We ran LDA on the (100) face of Pd8SbP2 in C2/m (3.5 Å thick film) (remark: doubtful: it includes the strain energy of another functional's geometry) and found that its surface energy γ is 1.79 J/m^2.
When the (010) face of Ca2CdBi2 in Cmc2_1 (17.5 Å thick film) is calculated with MACE-MPA-0 (machine-learned potential), the surface energy γ is 0.46 J/m^2.
When the (10-10) face of Cr3Fe3GeAs2 in P-62m (20.4 Å thick film) is calculated with PET-OMat-S (machine-learned potential), the surface energy γ is 1.65 J/m^2.
We ran BLYP on the (110) face of ordered CdSe0.5Te0.5 in I-42d (4.4 Å thick film) and found that its surface energy γ is 0.14 J/m^2.
We ran HSE06 on the (110) face of Nowotny–Juza LiZnAs (16.6 Å thick film) and found that its surface energy γ is 0.55 J/m^2.
We ran MEAM (force field) on the (100) face of Fe2Pt3 in Fdd2 (9.2 Å thick film) and found that its surface energy γ is 2.18 J/m^2.
When the (110) face of ZrCuGa in F-43m (12.5 Å thick film) is calculated with LDA (remark: doubtful: it includes the strain energy of another functional's geometry), the surface energy γ is 2.20 J/m^2.
We ran HISS on the (100) face of Y5SnSe4 in I4/m (13.7 Å thick film) (remark: doubtful: it includes the strain energy of another functional's geometry) and found that its surface energy γ is 0.80 J/m^2.
We ran r2SCAN on the (010) surface of Cd4HgS3Se2 in Imm2 (10.5 Å film) and found that its surface energy γ is 0.37 J/m^2.
We ran PBEsol on the (10-10) surface of Y3Pt2AgIn3 in P-62m (13.3 Å film) and found that its surface energy γ is 1.48 J/m^2.
We ran PBEsol on the (110) face of MoCo3Al2 in P4/mmm (3.9 Å thick film) and found that its surface energy γ is 2.70 J/m^2.
When the (11-20) face of PbGeTeO6 in P312 (7.7 Å thick film) is calculated with r2SCAN, the surface energy γ is 1.05 J/m^2.